compound; system; functional; remark; result
GaF3(01-12) at its fivefold site; "ligand transfer F* + SiCl4 → Cl* + SiFCl3, which hands Cl to a top Ga atom (originally bonded to 5 F; already with 1 Cl in place of as many F), 2.01 nm² cell"; RPBE//r2SCAN+rVV10; "not checked against measurements; other bonds change too; the ligand ends on another atom"; "reaction energy from the separated reactants to the separated products -0.87 eV; energy of the desorbed gaseous product relative to its adsorbed state -1.18 eV"
Hf2Si2O5N2 in the amorphous state; reaction Hf-O + HBr → Hf-Br + H-O of one molecule with one Hf-O bond, typical-bond average, N = 3; PBE0-D3(BJ) on r2SCAN+rVV10 geometries; "the same calculation in r2SCAN+rVV10 missed its lab check on reaction energies; a learned potential made the glass; the search is unsure in glasses with a metal; many such bonds gave no path; at some sites the attacked bond doesn't fully break"; reaction energy relative to the gas-phase molecule and the pristine glass (negative = exothermic) 1.31 eV
InGaZnO4 in the amorphous state; reaction Zn-O + NH3 → Zn-NH2 + H-O of one molecule with one Zn-O bond, min. found across such bonds; r2SCAN on r2SCAN+rVV10 geometries; "the same calculation in r2SCAN+rVV10 missed its lab check on reaction energies; a learned potential made the glass; the search is unsure in glasses with a metal; the attacked bond doesn't fully break"; reaction energy relative to the gas-phase molecule and the pristine glass (negative = exothermic) -0.07 eV
the reaction SiH2CH3* → CH3* + SiH2* on Mo/Si-terminated tetragonal MoSi2(110); -; optB88-vdW//rev-vdW-DF2; not checked against measurements; energy change of the surface reaction, each species adsorbed on its own 0.27 eV
elementary step HCOOH* → COOH* + H* on EtCp-covered Ir(111) (1.2 EtCp nm⁻²); simulation cell of 1.61 nm² in the surface plane; rev-vdW-DF2; not checked against measurements; energy change of the surface reaction, each species adsorbed on its own -0.73 eV
elementary step Si(CH3)2* → SiCH3* + CH3* over Al/Cu-terminated CuAl2(101) (θ phase); -; r2SCAN+rVV10//rev-vdW-DF2; not checked against measurements; energy change of the surface reaction, each species adsorbed on its own 0.17 eV
splitting of adsorbed CN into adsorbed carbon and nitrogen atoms on the molybdenum (321) surface already carrying 9.0 carbon atoms per square nanometer; simulation cell of 1.11 nm² in the surface plane; RPBE//rev-vdW-DF2; "not checked against measurements; the surface itself rearranges; the search may have missed a lower arrangement of the layer; may include a further rebuilding of the surface"; energy change of the surface reaction, each species adsorbed on its own -0.66 eV
reaction CH3* → CH2* + H* on Ru/Si-terminated CsCl-type RuSi(110) precovered with 8.2 CH3 per nm²; simulation cell of 0.97 nm² in the surface plane; RPBE//rev-vdW-DF2; "not checked against measurements; the surface itself rearranges; the layer rearranges into a higher form than its reference, and a lower one may exist"; energy change of the surface reaction, each species adsorbed on its own 0.00 eV
Y2Si2O7 in the amorphous state; reaction Si-O + HF → Si-F + H-O of one molecule with one Si-O bond, attack at Si 4-fold coordinated by O, leaving O linked to 1 Si and 2 Y at 92° and 122° to the reacting bond, one 1.65 Å bond chosen for low product energy; rev-vdW-DF2 on r2SCAN+rVV10 geometries; "the same calculation in r2SCAN+rVV10 missed its lab check on reaction energies; a learned potential made the glass; other bonds change too; the search is unsure in glasses with a metal; the molecule falls apart with no barrier"; reaction energy relative to the gas-phase molecule and the pristine glass (negative = exothermic) -1.20 eV
Si(100)-(2×1) slab fully F-capped at the dimers, one F per dimer atom; "etch step (*Ge)2(*SiF)SiF + F(g) → (*Ge)(*SiF)SiF2 + *Ge• (F• breaking the Si-Ge back bond, from the Si side; Ge in place of two of the site's Si neighbours), lateral cell area of 1.18 nm²"; HSE06-D3(BJ)//r2SCAN+rVV10 with a CCSD(T) cluster correction; "not checked against measurements; its electronic state is in doubt"; reaction energy from the separated reactants to the product -3.67 eV
cyclo[CCH(O)CH2CH2CCHCHCH2]_ads → cyclo[CCH(O)CH2CH2CCHCHCH]_ads + H_ads at the rhodium (100) surface; -; RPBE//rev-vdW-DF2; not checked against measurements; energy change of the surface reaction, each species adsorbed on its own -0.23 eV
the reaction CHCC* → CH* + C2* on N-terminated ε-TaN(10-11); -; optB88-vdW//rev-vdW-DF2; not checked against measurements; energy change of the surface reaction, each species adsorbed on its own -0.73 eV
TaBr* → Ta* + Br* elementary step on the (10-12) facet of TaSi2 (Si termination, 3.9 Cl/nm² precoverage); simulation cell of 1.53 nm² in the surface plane; optB88-vdW//rev-vdW-DF2; "this method puts whole depositions too far uphill; the layer rearranges into a higher form than its reference, and a lower one may exist; an adsorbed state may be short-lived"; energy change of the surface reaction, each species adsorbed on its own 1.31 eV
the reaction Pt(CO)* → Pt* + CO* on Si-terminated PtSi(011) (axes b < a < c) precovered with 5.1 Cl per nm²; 1.58 nm² cell; optB88-vdW//rev-vdW-DF2; "this method puts whole depositions too far uphill; the surface itself rearranges"; energy change of the surface reaction, each species adsorbed on its own 1.38 eV
SiI3N(C(CH3)(NCH(CH3)2))(CH(CH3)2)* → iPr-amd* + SiI3* on the Co/Si-terminated CoSi2(110) surface; iPr-amd: N,N'-diisopropylacetamidinate; r2SCAN+rVV10//rev-vdW-DF2; "not checked against measurements; a lower, chelated state may have been missed"; energy change of the surface reaction, each species adsorbed on its own -2.31 eV
bond-breaking step that turns adsorbed SiCl2I into adsorbed SiClI plus chlorine adatom on Si/Ti-terminated Ti5Si3(0001); -; r2SCAN+rVV10//rev-vdW-DF2; "not checked against measurements; run without spin, with rev-vdW-DF2's change with spin added; the program warned about an electronic state"; energy change of the surface reaction, each species adsorbed on its own -1.48 eV